Ba$_{2}$OS$_{3}$Sn (Immm, No. 71) was studied in PBEsol (remark: without LO-TO splitting), where its top optical phonon equals 499 cm-1.

Within r2SCAN, CsGaMg$_{2}$Se$_{4}$ (I$\bar{4}$2m, No. 121) is found to have a density of 4.096 g/cm³, a mean distance to the nearest neighbour of 2.592 Å, a lattice constant a of 6.936 Å, a lattice constant c of 9.557 Å and a mean distance from the Mg site to its 2 nearest neighbours of 2.674 Å.

Within MS-B86bl, Cu$_{4}$Sc$_{3}$Y (P4/mmm, No. 123) is found to have a density of states within about 0.2 eV of the Fermi level of 0.612 states/eV per atom.

Within PET-OMAD-S (machine-learned potential), BiLuO$_{8}$V$_{2}$ (I$\bar{4}$m2, No. 119) is found to have a shear modulus (Hill average) of 44.02 GPa, a Young's modulus (Hill average) of 118.0 GPa, a highest zone-centre vibration of the computed cell of 864.9 cm⁻¹, a Poisson's ratio (Hill average) of 0.340, a longitudinal speed of sound in a polycrystal of 5.374 km/s and a transverse speed of sound in a polycrystal of 2.647 km/s.

AlGa$_{2}$Na$_{3}$O$_{6}$ (C2/m, No. 12) was studied in LDA, where its calculated smallest direct gap equals 3.846 eV.

Be2Zn3S4Se (I-4m2) was studied in r2SCAN (remark: without LO-TO splitting), where its top optical phonon equals 593 cm-1.

CdHgSe$_{4}$Zn$_{2}$ (P3m1, No. 156) (+4.5% shear deformation between [11$\bar{2}$0] and [1$\bar{1}$00]) was studied in HSE06 (remark: without LO-TO splitting), where its top optical phonon equals 224 cm-1.

BaRh$_{2}$Zn$_{3}$ (P6/mmm, No. 191) was studied in LDA (remark: doubtful: it includes the strain energy of another functional's geometry), where its energy of formation equals -0.31 eV/atom.